DFT results

Within transition-state theory on optB88-vdW//r²SCAN+rVV10, butylphosphonic acid adsorbed on methylated amorphous SiO2 with 2.8 Si-CH3/nm² and 1.4 OH/nm² (model of SiOCH) (1.45 nm² periodic slab model) (remark: not checked against measurements; one patch of a glass that a learned potential made; the slab may have a lower form) is found to have a Arrhenius activation energy of molecular desorption (250 °C) of 1.33 eV, a log10 of the rate constant of molecular desorption in s⁻¹ (150 °C) of 3.6, a log10 of the rate constant of molecular desorption in s⁻¹ (250 °C) of 6.6, a log10 of the rate constant of molecular desorption in s⁻¹ (350 °C) of 8.7 and a log10 of the rate constant of molecular desorption in s⁻¹ (450 °C) of 10.1.

MoO2Cl2 adsorbed on a full inhibitor layer of aniline (bound by aniline → C6H6N* + ½ H2; 1.9 per nm²) on clean Ru(0001) (1.57 nm² periodic slab model) was studied in transition-state theory on optB88-vdW//r²SCAN+rVV10 (remark: not checked against measurements; with estimated vibrations), where its Arrhenius activation energy of molecular desorption (400 °C) equals 2.62 eV, its log10 of the rate constant of molecular desorption in s⁻¹ (250 °C) equals -7.9, its log10 of the rate constant of molecular desorption in s⁻¹ (400 °C) equals -2.2 and its log10 of the rate constant of molecular desorption in s⁻¹ (550 °C) equals 1.3.

Triethylaluminium adsorbed on a full inhibitor layer of aniline (bound by aniline → C6H6N* + ½ H2; 2.0 per nm²) on bare W(110) (1.48 nm² cell) was studied in transition-state theory on optB88-vdW//r²SCAN+rVV10 (remark: not checked against measurements; the inhibitors move aside, over an unknown barrier; with estimated vibrations), where its Arrhenius activation energy of molecular desorption (250 °C) equals 2.07 eV, its log10 of the rate constant of molecular desorption in s⁻¹ (150 °C) equals -4.3, its log10 of the rate constant of molecular desorption in s⁻¹ (250 °C) equals 0.5 and its log10 of the rate constant of molecular desorption in s⁻¹ (350 °C) equals 3.7.

MoO2Cl2 adsorbed on a full inhibitor layer of HCOOH (bound by HCOOH + NH2* → CHO2* + NH3; 4.3 per nm²), less one molecule per cell, on amorphous Si3N4 film surface with NH2 and NH site densities of 4.3 and 4.3 nm⁻², respectively (1.16 nm² periodic slab model) was studied in transition-state theory on HSE06-D3(BJ)//r²SCAN+rVV10 (remark: not checked against measurements; one patch of a glass that a learned potential made; the slab has a lower form; with estimated vibrations), where its Arrhenius activation energy of molecular desorption (400 °C) equals 1.25 eV, its log10 of the rate constant of molecular desorption in s⁻¹ (250 °C) equals 4.8, its log10 of the rate constant of molecular desorption in s⁻¹ (400 °C) equals 7.5 and its log10 of the rate constant of molecular desorption in s⁻¹ (550 °C) equals 9.2.